First-principles data

- clean (2 × 1) Si(001) surface, band of the antisymmetric C-H stretch of CH3 bonded to Ge (2 modes per cell) at the reacting site after the step GeH3CH3(g) → GeH2CH3* + H* (at the two atoms of one dimer (bare Si and bare Si)), in-plane cell area of 2.4 nm²: r2SCAN+rVV10 (remark: the product may have lower forms) ω<sub>harm</sub> (lowest mode of the band) 3118 1/cm, ν̃_harm of the band's highest-wavenumber component 3128 1/cm
- rutile GeO2 (P42/mnm), Sb on Ge's site next to a vacancy of Ge, charge -2, spin 1/2, about C1 symmetry, nucleus: Sb with 6 O at 1.86 to 2.04 Å, part of the defect, 4.44 Å from the atom with the most spin: HSE (remark: the isotropic part lacks core polarization) isotropic ¹²¹Sb hyperfine coupling constant -3.49 MHz, b(¹²¹Sb) (hyperfine convention A∥ = a + 2b) 0.19 MHz
- substitutional N on the O site in amorphous In-Zn-O (In:Zn = 2:1), at the oxygen site bound to zinc at 1.94 and 2.03 Å and to indium at 2.19 and 2.20 Å prior to defect formation: r²SCAN (remark: a learned potential made the glass; not checked against measurements, and a related check on crystals missed; a single hole may be bound too weakly; one site in one model) (+1/0) donor level below the conduction band 0.21 eV, (+1/0) donor level above the valence band 0.63 eV
- amorphous InGaO_x (In/Ga = 1/2), O atom (bonded to 3 Ga; to 1 In and 2 Ga without the defect; 2.60 Å from the defect) at an O vacancy with two H 3.5 and 4.1 Å away (charge 0; as two H on metals; the missing O was bonded to 1 In and 2 Ga; the metals nearest to the vacant site are Ga at 2.0 Å, In at 2.0 Å, Ga at 2.3 Å, In at 3.0 Å and In at 3.5 Å): r²SCAN (remark: not checked against measurements; a learned potential made the glass; with the core hole its sign may differ) initial-state contribution to the O 1s binding energy shift from the average over O atoms in the defect-free film 0.08 eV, initial-state chemical shift of the O 1s XPS binding energy from the same atom's defect-free value 0.15 eV
- gold solute at the Σ3[1-10](112) symmetrical tilt grain boundary in body-centered cubic molybdenum, site of lowest segregation energy, one solute atom per 0.73 nm²: r²SCAN d<sub>min</sub>(Au-Mo) at the Au solute 2.71 Å, Bader charge of the gold solute -1.15 e, V<sub>Voronoi</sub> of the Au solute 16.5 Å3
- zinc oxide, cerium substitutional on zinc, charge state +2, free-carrier scattering neglected, directionally averaged: HSE06 (partly with r2SCAN force constants) + T-matrix and Boltzmann transport (remark: the same calculation in r2SCAN missed its lab check on dopants that give free carriers; the defect's scattering is probably a little low) k<sub>L</sub> (300 K, defect conc. 1e17 cm⁻³) 54.0 W/m-K, phonon heat conductivity for 1 × 10¹⁸ defects per cubic centimetre at 300 K 52.4 W/m-K, lattice thermal conductivity (LTC) with 1 × 10^19 defects/cm^3 at T = 300 K 44.0 W/m-K, lattice thermal conductivity (LTC) with 1 × 10^20 defects/cm^3 at T = 300 K 24.4 W/m-K, lattice thermal conductivity κ<sub>L</sub> (300 K, 1e21 defects/cm³) 8.34 W/m-K
- IrO(acac)(ad) → Ir(acac)(ad) + O(ad) on iridium (100), acac: acetylacetonate: RPBE//rev-vdW-DF2 E<sub>a</sub> from the adsorbed reactant 0.73 eV
- 4H-silicon carbide (P6<sub>3</sub>mc, hexagonal), complex formed by a chlorine substitutional on carbon and a vanadium substitutional on silicon, 4H polytype, charge +1, spin 3/2, on the quasi-cubic site of C and the quasi-cubic site of Si, about Cs symmetry, nucleus: V with 4 C at 1.98 to 2.43 Å and 1 Cl at 2.35 Å, part of the defect and with the most spin: HSE (remark: transition-metal guests' couplings missed their lab check; the orbital term is left out, and may be large) ⁵¹V principal hyperfine parameter A<sub>ii</sub> closest to zero -13.1 MHz, A(⁵¹V) principal value (second largest in magnitude) -97.2 MHz, ⁵¹V principal hyperfine parameter A<sub>ii</sub> of greatest magnitude -98.0 MHz, core-polarization contribution to the isotropic ⁵¹V hyperfine coupling constant -149 MHz